DFT results

NaAlSnO4 in I-4 by r²SCAN+rVV10 (remark: doubtful: it includes the strain energy of another functional's geometry) → E_form -2.3 eV atom⁻¹
ZnPbBiSb in Cc by GGA-PBEsol → E_form 0.1 eV atom⁻¹
Sc5InN6 in Pmmm by vdW-DF3-opt1 → E_form -1.8 eV atom⁻¹
VSn in P2_13 by HSE06 (remark: doubtful: it includes the strain energy of another functional's geometry) → E_form 0.1 eV atom⁻¹